DFT results

| Compound | Symmetry | System | Functional | V/N [Å3/atom] |
|---|---|---|---|---|
| Mo3S3Se | R-3 | random alloy | r2SCAN | 20 |
| ZnxCu1−xWO4 (x = 0.75) | P2/c | statistically disordered mixed crystal | r2SCAN | 11 |
| CdSe1−xTex (x = 0.1) | P6_3mc | statistically disordered mixed crystal | r2SCAN+rVV10 | 29 |
| Zr6Fe0.75Pt0.25Sb2 | P-62m | statistically disordered mixed crystal | r2SCAN | 22 |
| PtCu2.25Fe0.75 | Pm-3m | random alloy | r2SCAN | 13 |
| Lu2Ru1.75Sn0.25O7 | Fd-3m | statistically disordered mixed crystal | r2SCAN | 12 |
| (GdxLa1−x)2Sn2O7 (x = 0.25) | Fd-3m | statistically disordered mixed crystal | r2SCAN | 14 |
| SrRu0.5As1.5O6 | P-31m | random alloy | r2SCAN | 13 |
| CaV0.5Rh1.5O4 | Pnma | random alloy | r2SCAN+U | 11 |
| Nb2Te | P4/nmm | - | r2SCAN+rVV10 | 22 |
| Ba4Mo3O10 | C2/m | - | r2SCAN+U | 15 |
| Ba2Mn0.25Zn0.75ReO6 | Fm-3m | random alloy | r2SCAN+U | 13 |
| Cu2Hg0.5Mn0.5SnS4 | I-42m | statistically disordered mixed crystal | r2SCAN | 21 |
| Te1−xSx (x = 0.067) | P3_121 | statistically disordered mixed crystal | r2SCAN+rVV10 | 34 |
| AgCu3In4Te8 | P1 | - | r2SCAN+rVV10 | 31 |
| As4MgSn2Zn | I-4 | - | r2SCAN+rVV10 | 26 |